{"compound": "Fe2TiV", "space_group": "Fm-3m", "method": "r²SCAN", "E_form [eV/atom]": -0.1}
{"compound": "AgI4MnTl", "space_group": "I-4", "method": "r²SCAN+U+rVV10", "E_form [eV/atom]": -0.6}
{"compound": "Bi12Ru4Sr", "space_group": "Im-3", "method": "r²SCAN+rVV10", "E_form [eV/atom]": -0.1}
{"compound": "RbTlFe2I8", "space_group": "C2/m", "method": "r²SCAN+U+rVV10", "E_form [eV/atom]": -0.5}
{"compound": "V2RuGa", "space_group": "Immm", "method": "r²SCAN", "E_form [eV/atom]": -0.3}
{"compound": "F6InScTl2", "space_group": "R-3", "method": "r²SCAN", "E_form [eV/atom]": -2.8}
{"compound": "Cu5In7La", "space_group": "Imm2", "method": "r²SCAN", "E_form [eV/atom]": -0.2}
{"compound": "Ti2Fe2Ir2InGa", "space_group": "P-4m2", "method": "r²SCAN", "E_form [eV/atom]": -0.5}
{"compound": "AlCa2O5Ti", "space_group": "Cc", "method": "r²SCAN+U", "E_form [eV/atom]": -3.3}
{"compound": "AlCCrMn2", "space_group": "P4/mmm", "method": "r²SCAN", "E_form [eV/atom]": -0.1}
{"compound": "LaP6Pt4", "space_group": "C2/c", "method": "r²SCAN", "E_form [eV/atom]": -0.9}
{"compound": "F5MnTl2", "space_group": "P4/mmm", "method": "r²SCAN+U", "E_form [eV/atom]": -2.4}
{"compound": "FeSiP6", "space_group": "C2/m", "method": "r²SCAN", "E_form [eV/atom]": -0.2}
{"compound": "Li2NbS4Ta", "space_group": "P-6m2", "method": "r²SCAN", "E_form [eV/atom]": -1.5}
{"compound": "Ag9Ca2Zn3", "space_group": "C222", "method": "r²SCAN", "E_form [eV/atom]": -0.2}
{"compound": "Ba6IrSr2", "space_group": "Immm", "method": "r²SCAN", "E_form [eV/atom]": -0.1}
{"compound": "Al11Zn18", "space_group": "Cm", "method": "r²SCAN", "E_form [eV/atom]": 0.1}
{"compound": "HfSb2Sr", "space_group": "R3m", "method": "r²SCAN+rVV10", "E_form [eV/atom]": -0.9}
{"compound": "VPd3Pt4", "space_group": "C2/m", "method": "r²SCAN", "E_form [eV/atom]": -0.3}
{"compound": "C24H34N2O2Si2", "space_group": "P-1", "method": "r²SCAN+rVV10", "E_form [eV/atom]": -0.2}
{"compound": "Mg2Pd4Pt3", "space_group": "C2/m", "method": "r²SCAN", "E_form [eV/atom]": -0.5}
{"compound": "Ni2O12RuSr6", "space_group": "C2/m", "method": "r²SCAN+U", "E_form [eV/atom]": -2.3}
{"compound": "Eu2I3SbSr", "space_group": "P4/mmm", "method": "r²SCAN+rVV10", "E_form [eV/atom]": -1.7}
{"compound": "CFe2P2Sc2", "space_group": "C2/m", "method": "r²SCAN", "E_form [eV/atom]": -0.8}